Simulation summary

Calculations on AlAuZr (space group P-6m2) with HSE06 yield an elastic tensor component C13 of 91.49 GPa, an elastic tensor component C33 of 169.2 GPa, an elastic tensor component C44 of 78.37 GPa, a Voigt-Reuss-Hill Poisson ratio ν_VRH of 0.270, a longitudinal wave velocity of the polycrystalline aggregate of 4.970 km/s and a transverse sound velocity vt of the polycrystalline aggregate of 2.789 km/s. With PET-MAD-S 1.6 (machine-learned potential), we obtain for Ga3AlN2AsSb (space group Pmm2) an average volume per atom of 17 Å^3/atom. Calculations on Si5C2Ge2Sn (space group R3m) with vdW-DF3-opt1 yield an average volume per atom of 17 Å^3/atom. Calculations on MoNbS3Se (space group P3m1) (+1.5% strain along [11-20], no Poisson relaxation) with r²SCAN+D3(BJ) (remark: without LO-TO splitting) yield a highest-frequency Γ mode without LO–TO splitting of 422 cm-1.